Computed values

1. SiO2/Si(001), Si dangling bond (backed by three Si, a centre of the Pb family) near the interface, 0.9 Å into the Si from interface 1, total charge 0, reaction: Si• + H2 → Si-H + H: HSE06 + transition-state theory with a kT/h prefactor (remark: one path at one site in one model; the released atom ends up bonded, not free; this method missed its lab check) order of magnitude, log10(k/s⁻¹), of the forward rate with zero-point vibrational energy correction at 125 °C 7.8, order of magnitude, log10(k/s⁻¹), of the forward rate with zero-point vibrational energy correction at 400 °C 10.1
2. H-terminated Ge(110) (one H per surface Ge atom), etch step (*Ge)(*GeH)GeBr2 → the surface without it + GeBr2(g) (GeBr2 leaving; once the site has reacted with 1 HBr), in-plane cell area of 1.36 nm²: rev-vdW-DF2//r²SCAN+rVV10 (remark: r2SCAN+rVV10 missed its lab check on barriers) ΔE‡ 0.53 eV, E(TS) − E(adsorbed products) 0.84 eV, overall activation energy (maximum energy rise from any state to any later state, desorption included) 0.63 eV